Simulation summary

We ran r2SCAN on yttrium monoaluminate in R3̄c (biaxial ε∥ = +1.2%, (0001) plane) and found that its energy difference ΔE with respect to the unstrained lattice is 4.378 meV per atom and its mean in-plane stress (negative in compression) is 6.039 GPa.
We ran r2SCAN on the Ta-Rh compound Ta₅Rh in P4/mmm and found that its DOS within ~0.4 eV of EF is 0.789 states/eV per atom.